First-principles data

compound & case & theory & remark & O effective coordination number & mean bond length of oxygen atoms [Å] \\
\hline
orthorhombic HfO2 (Pbcn, nonpolar) with cation substitution levels of 3.12% La and 3.12% Gd and a compensating O-site vacancy fraction of 1.56% & fully relaxed, single Hf30LaGdO63 SQS & r²SCAN+rVV10 & - & 2.9 & 2.084 \\
antipolar Pbca phase of Hf0.5Zr0.5O2 with Fe substituted on 6.25% of the cation sites and 1.56% of the O sites vacant for charge compensation & fully relaxed, single Hf15Zr15Fe2O63 SQS & r²SCAN+rVV10 & - & 3.4 & 2.131 \\
antipolar Pbca phase of Hf0.5Zr0.5O2 with Al substituted on 12.5% of the cation sites and 3.12% of the O sites vacant for charge compensation & fully relaxed, single Hf14Zr14Al4O62 SQS & r²SCAN+rVV10 & - & 3.3 & 2.097 \\
P42/nmc ZrO2 containing 12.5 cation% Y, 6.25 cation% Ce and compensating vacancies on 3.12% of O sites & fully relaxed, single Zr26Y4Ce2O62 SQS & r²SCAN+rVV10 & - & 3.5 & 2.181 \\
wz-AlN containing substitutional C and O at anion-site fractions of 2.08% and 2.08%, respectively & unstrained Al48CN46O supercell & r²SCAN+rVV10 & - & 3.0 & 1.856 \\
tetragonal (P42/nmc) Hf0.5Zr0.5O2 with Gd on 6.25% of the cation sites and compensating vacancies on 1.56% of the O sites & clamped to the polar phase's (111) plane at -3% biaxial strain, in its own lowest orientation, one quasi-random Hf15Zr15Gd2O63 cell & r²SCAN+rVV10 & the tetragonal cell is distorted, and is tetragonal only on average & 3.3 & 2.140 \\
aluminum-doped Hf0.5Zr0.5O2 in the polar Pca2_1 phase, Al on 6.25% of cation sites with compensating V_O on 1.56% of O sites & (001) film, +1% biaxial strain, one Hf15Zr15Al2O63 SQS & r²SCAN+rVV10 & - & 3.2 & 2.117 \\
scandium-doped Hf0.5Zr0.5O2 in the polar Pca2_1 phase, Sc on 6.25% of cation sites with compensating V_O on 1.56% of O sites & (001) film, -2% biaxial strain, one Hf15Zr15Sc2O63 SQS & r²SCAN+rVV10 & - & 3.4 & 2.118 \\
gadolinium and titanium co-doped monoclinic ZrO2 (P21/c) on 12.5% and 6.25% of cation sites respectively, with 3.12% of O sites vacant for charge compensation & fully relaxed, single Zr26Gd4Ti2O62 SQS & r²SCAN+rVV10 & - & 3.3 & 2.133 \\
polar orthorhombic Hf0.5Zr0.5O2 (space group 29) with a cation-site Ce fraction of 6.25% & fully relaxed, single Hf15Zr15Ce2O64 SQS & r²SCAN+rVV10 & - & 3.4 & 2.145 \\
Hf0.5Zr0.5O2, tetragonal, S.G. P42/nmc, 6.25% of cation sites occupied by Ce & epitaxial constraint: polar phase (001), biaxial strain 0%, orientation of lowest energy for this phase, 1 SQS, Hf15Zr15Ce2O64 & r²SCAN+rVV10 & - & 3.2 & 2.150 \\
Lu/Ta co-substituted Pca2₁ HfO2 (Lu on 6.25% of cation sites, Ta on 6.25% of cation sites) & fully relaxed, single Hf28Lu2Ta2O64 SQS & r²SCAN+rVV10 & - & 3.4 & 2.127 \\
monoclinic (P21/c) Hf0.5Zr0.5O2 with La on 6.25% of the cation sites and compensating vacancies on 1.56% of the O sites & clamped to the polar phase's (111) plane at +2% biaxial strain, in its own lowest orientation, one quasi-random Hf15Zr15La2O63 cell & r²SCAN+rVV10 & - & 3.3 & 2.135 \\
polar orthorhombic (Pca21) Hf0.5Zr0.5O2 with Yb on 18.8% of the cation sites and compensating vacancies on 4.69% of the O sites & stress-free, one quasi-random Hf13Zr13Yb6O61 cell & r²SCAN+rVV10 & the polar phase is strongly distorted & 3.4 & 2.150 \\
lanthanum-doped Hf0.5Zr0.5O2 in the polar Pca2_1 phase, La on 12.5% of cation sites with compensating V_O on 3.12% of O sites & fully relaxed, single Hf14Zr14La4O62 SQS & r²SCAN+rVV10 & - & 3.2 & 2.144 \\
Al,Ce-codoped polar orthorhombic (Pca2_1) HfO2 with Al on 6.25% and Ce on 3.12% of the cation sites and compensating vacancies on 1.56% of the O sites & fully relaxed, single Hf29Al2CeO63 SQS & r²SCAN+rVV10 & - & 3.3 & 2.113 \\